Computed values

Crystal & System & Functional & Remark & Result \\
\hline
the reaction CH3OH* → CH3O* + H* on Mo(110) precovered with 1.1 PhMe per nm² & 1.75 nm² cell & harmonic transition-state theory on r2SCAN+rVV10//rev-vdW-DF2 & the same calculation in rev-vdW-DF2 missed its lab check on clean surfaces' barriers & log10 of the forward rate coefficient in s⁻¹ at 200 °C 11.7; log10 of the forward rate coefficient in s⁻¹ at 300 °C 11.8; log10 of the forward rate coefficient in s⁻¹ at 400 °C 12.0; log10 of the backward rate constant in site⁻¹ s⁻¹ at 300 °C and unit coverages -3.5 \\
reaction Ir(EtCp)(chd)* + O* → Ir(EtCp)* + cyclo[CH(O)CHCH2CH2CHCH]* on Ir(211) precovered with 7.7 O per nm² & 1.82 nm² cell, chd: 1,3-cyclohexadiene & harmonic transition-state theory on RPBE//rev-vdW-DF2 & an adsorbate's ring lies on the surface, and has nearly left its metal; the barrier may be too high, as the path starts above the reactants' lowest state; the path may rise further; only an estimate, as no saddle converged; may be too fast, as any rise to the separated fragments isn't counted; further bonds break past the saddle & log10 of the forward rate constant in s⁻¹ at 200 °C, per site at unit coverages 10.2; log10 of the forward rate constant in s⁻¹ at 300 °C, per site at unit coverages 11.3; log10 of the forward rate constant in s⁻¹ at 400 °C, per site at unit coverages 12.1 \\
cyclo[CH(O)CH$_2$CH$_2$CHCHCH$_2$CH$_2$CH]* + O* → cyclo[CCH(O)CH$_2$CH$_2$CHCHCH$_2$CH$_2$]* + OH* on Rh(100) & - & harmonic transition-state theory on optB88-vdW//rev-vdW-DF2 & the same calculation in rev-vdW-DF2 missed its lab check on barriers & log10 of the forward rate constant in s⁻¹ at 200 °C, per site at unit coverages 5.0; log10 of the forward rate constant in s⁻¹ at 300 °C, per site at unit coverages 6.4; log10 of the forward rate constant in s⁻¹ at 400 °C, per site at unit coverages 7.4; log10 of the backward rate constant in site⁻¹ s⁻¹ at 300 °C and unit coverages 0.6 \\
the reaction HCOOH* → CHOH* + O* on Ru(10-15) precovered with 0.6 cymene per nm² & 1.69 nm² cell, cymene: p-cymene & harmonic transition-state theory on RPBE//rev-vdW-DF2 & an adsorbed state may be short-lived; the barrier may be far too high, as the path may not begin at the reactant's lowest pose; the search may have missed a lower arrangement of the layer & log10 of the forward rate coefficient in s⁻¹ at 200 °C 4.7; log10 of the forward rate coefficient in s⁻¹ at 300 °C 6.1; log10 of the forward rate coefficient in s⁻¹ at 400 °C 7.1 \\